First-principles data

Within LDA, MoReSe4 in R3m, No. 160 (remark: doubtful: it includes the strain energy of another functional's geometry) is found to have a formation energy per atom of -0.36 eV/atom.
Within LDA, MnCoNi2B2 in Fmm2, No. 42 (remark: doubtful: it includes the strain energy of another functional's geometry) is found to have a formation energy per atom of -0.30 eV/atom.
Measurements on LiNO3 (R-3c) find a formation enthalpy of -115.47 kcal/mol (298 K). Within revTPSS, LiNO3 in R3m, No. 160 (remark: doubtful: it includes the strain energy of another functional's geometry) is found to have a formation energy per atom of -0.80 eV/atom.
Within PET-OMAD-S+D3(BJ) (machine-learned potential), ScBi2SbS6 in R3m, No. 160 is found to have a formation energy per atom of -0.84 eV/atom.
W2Ge3C5 in I-4m2 was studied in PET-MAD-S 1.6 (machine-learned potential), where its formation energy per atom equals 0.52 eV/atom.
Rb3Ag3Bi2 in P-6m2, No. 187 was studied in GGA-PBEsol, where its formation energy per atom equals 0.15 eV/atom.
Within MACE-MPA-0 (machine-learned potential), Mo2RuCo in P4/mmm, No. 123 is found to have a formation energy per atom of 0.07 eV/atom.
Experimentally, ZrO2 (baddeleyite, P21/c) has a formation enthalpy of -1100.6 kJ/mol (298 K). Within GGA-PBE, cubic ZrO2 in Fm-3m, No. 225 is found to have a formation energy per atom of -3.37 eV/atom.